At the B3LYP-D4/C-PCM with no outer waters level, [Cr(NH2OH)2(H2O)4]³⁺(aq) (octahedral, quartet, ligand bound by 2 O on N, protonated at amine N ×2; ligand, in any protonation state: hydroxylamine) shows a shortest bond length from Cr to the ligand's O on N of 1.919 Å, a longest bond length from Cr to the ligand's O on N of 1.931 Å, a shortest Cr–O(water) distance of 2.020 angstrom and a Cr–H2O bond length (max) of 2.044 angstrom.